Calculated properties

diamond cubic Si (space group Fd-3m, no. 227), substitutional manganese, charge -2, spin 5/2, about Td symmetry, nucleus: Si with 4 Si at 2.35 to 2.36 Å, 7.71 Å from the atom with the most spin, mean of 12 alike / PBEsol on HSE06 geometries / net spin on the atom (in its Voronoi cell) 0.010 electrons
amorphous In-Ga oxide (In:Ga = 2:1), O atom (neighbours Ga at 1.93 Å (which has 5 O), In at 2.27 Å (5 O), In at 2.28 Å (7 O), In at 2.34 Å (6 O); H at 1.87 Å; 1.87 Å from the defect) at interstitial H (charge 0; as H on metal; nearest metals In at 2.1 Å, Ga at 2.7 Å, In at 2.8 Å, In at 3.2 Å and Ga at 3.2 Å) / LAK on r²SCAN geometries (remark: a learned potential made the glass; the structure isn't a minimum in HSE06; this form is never the stable one in HSE06) / net s spin on the atom (in its PAW sphere) 0.013 electrons / net p spin on the atom (in its PAW sphere) 0.230 electrons